Calculated properties

crystal	symmetry	case	functional	remark	result
cesium tantalum sulfide CsTaS3	#36	-	r2SCAN+rVV10	-	theoretical least direct gap 0.75 eV
titanium niobium selenide TiNb4Se8	#194	-	r2SCAN+rVV10	-	shear modulus 57 GPa; Young's modulus 136 GPa
La-Th compound La2Th3	#139	(110) slab	r2SCAN+rVV10	-	surface energy 1.13 J/m²
gallium aluminum oxide Ga3AlO6	#11	-	r2SCAN	-	volume 10.2 Å³ per atom
beryllium manganese aluminum oxide BeMnAl2O6	#33	-	HSE06	-	volume 8.4 Å³ per atom
sodium titanium nitride Na2Ti3N4	#164	(0001) slab	r2SCAN	-	surface energy 0.50 J/m²
LiBiSe2	Fd-3m	-	r2SCAN+rVV10	-	bulk modulus 42 GPa
Ru2P2S	#14	-	r2SCAN+rVV10	-	energy of formation -0.61 eV per atom
tantalum vanadium oxide Ta2VO7	#14	-	r2SCAN+U+rVV10	-	density 6.73 g/cm³; energy above competing phases 21 meV/atom
nickel niobium fluoride NiNbF8	#2	-	r2SCAN+U+rVV10	-	density 3.92 g/cm³; energy above competing phases 21 meV/atom
Y4Co3RuO14	R-3m	-	r2SCAN+U	-	largest atomic moment 1.58 μB; magnetisation 0.00 T; lead of parallel spins over the best other order -4 meV per magnetic atom
CuNiO2	I41/amd	-	r2SCAN+U	-	volume 9.6 Å³ per atom
cobalt(IV) oxide	#205	-	r2SCAN+U	the magnetic order is undecided	net moment 0.00 μB per atom
Al3SbO6	#36	-	r2SCAN+rVV10	-	energy of formation -2.88 eV per atom
Sc2SiAs	#63	spin polarisation off	r2SCAN	-	shear modulus 62.1 GPa; Young's modulus 153 GPa
Mg2Si2AsP3	#5	-	HSE06	-	energy of formation -0.47 eV per atom
Re-Be compound ReBe2	#191	-	r2SCAN	-	net moment 0.00 μB per atom
bismuth tungsten oxide Bi2WO7	#3	-	r2SCAN+rVV10	-	energy of formation -1.66 eV per atom
Ga2SiO3	#1	-	r2SCAN	-	density 4.08 g/cm³; energy above competing phases 61 meV/atom; cohesive energy 5.18 eV/atom; states at Fermi level 0.05 per eV per atom
nickel tungsten sulfide NiWS4	#72	-	QSGW	-	least direct gap by QSGW 2.88 eV
copper zinc oxide Cu3Zn2O5	#5	-	r2SCAN	the magnetic order is undecided	largest atomic moment 0.60 μB; magnetisation 0.10 T; lead of parallel spins over the best other order -51 meV per magnetic atom
thorium manganese carbide ThMn4C4	#87	-	r2SCAN	-	energy of formation -0.08 eV per atom
manganese scandium titanium oxide MnScTiO5	#9	-	r2SCAN+U	-	density 4.25 g/cm³; energy above competing phases 57 meV/atom
vanadium molybdenum nitride V2Mo3N6	#193	double counting: fixed, bands: r2scan, kelvin: 600	r2SCAN+DMFT at 600 K with a fixed double counting, paramagnetic	-	paramagnet's gap by DMFT 0.0 eV